Simulation summary

uncharged 180° domain wall in a CuInP2S6-type monolayer of CuBiP2S6, started between two rows of mobile ions, two walls per 2 cells | r2SCAN+rVV10 (remark: not checked against measurements; the wall may be at a saddle, and functionals differ widely) | domain wall formation energy (< 0 when stripe domains are lower in energy): 0.51 meV/Å | maximum polar displacement between domain walls normalized to the single-domain value: 0.98
uncharged 180° domain wall in an SnS-type monolayer of GeS, at +4% strain along the armchair axis with the other axis held, started on a row with an upper metal, two walls per 10 cells | GGA-PBEsol (remark: not checked against measurements; the wall may be at a saddle, and functionals differ widely) | domain wall formation energy (< 0 when stripe domains are lower in energy): 93.11 meV/Å | maximum-slope wall width between rows: 5.2 Å | maximum polar displacement between domain walls normalized to the single-domain value: 0.99
uncharged 180° domain wall in an NbOI2-type monolayer of NbOClBr (Cl and Br on alternate bridges, with the metals paired across Cl), started within a pair of chains, two walls per 2 cells | DFT-LDA (remark: not checked against measurements; the wall may be at a saddle, and functionals differ widely) | domain wall formation energy (< 0 when stripe domains are lower in energy): 0.08 meV/Å | maximum polar displacement between domain walls normalized to the single-domain value: 0.34